low-density a-InGaZnO$_4$ (ρ = 4.75 g/cm³), In atom (neighbours O at 2.02, 2.05, 2.09, 2.19 and 2.28 Å; nearest metal Ga at 2.93 Å; 3.17 Å from the defect) at interstitial H (charge +1; as a hydroxyl; nearest metals Zn at 2.4 Å, In at 2.5 Å, Zn at 2.8 Å, Zn at 2.9 Å and Ga at 3.2 Å) by r2SCAN (remark: not checked against measurements; a learned potential made the glass; includes a lasting rearrangement of the glass; without the cell's charged background, about 0.2 eV higher per unit of positive charge; with the core hole its sign may differ) → initial-state In 1s binding-energy shift (relative to its element's mean in the defect-free film) -0.04 eV, initial-state In 1s binding-energy shift (relative to the same atom without the defect) -0.31 eV